Calculated properties

| Compound | Space group | Theory | Result |
|---|---|---|---|
| LaNiGa<sub>3</sub> | I4mm | r2SCAN | superconducting energy gap 0.11 meV; λ<sub>L</sub> 50 nm; SC coherence length (ξ) 780 nm; phonon-enhanced Sommerfeld coefficient 8.1 mJ/(K² mol of formula units); spin-summed density of states at the Fermi energy 0.47 per eV per atom; ω<sub>p</sub> 4.8 eV |
| Pd<sub>3</sub>Te<sub>2</sub> | Cmcm | r2SCAN | superconducting energy gap 0.46 meV; relative spread of the superconducting gap 48 %; λ<sub>L</sub> 54 nm; SC coherence length (ξ) 150 nm; phonon-enhanced Sommerfeld coefficient 11 mJ/(K² mol of formula units); spin-summed density of states at the Fermi energy 0.52 per eV per atom |